| formula | method | remark | result |
|---|---|---|---|
| Ba₂NF(0001)/Sb₂TeSe₂(0001) interface | r2SCAN+rVV10 | - | work of separation 0.51 J/m²; shortest distance across 3.26 Å |
| AlAs(110)/NiBr₂(0001) interface | r2SCAN+rVV10 | - | work of separation 0.18 J/m²; shortest distance across 3.64 Å; interface dipole -0.01 eV |
| CaF₂(111)/CaO(100) interface | r2SCAN+rVV10 | - | work of separation 0.70 J/m²; shortest distance across 2.32 Å; interface dipole 0.58 eV |
| Ta₂Se₃(10-1)/TiS₃(001) interface | r2SCAN+rVV10 | this method failed a lab check: work of separation | work of separation 0.35 J/m² |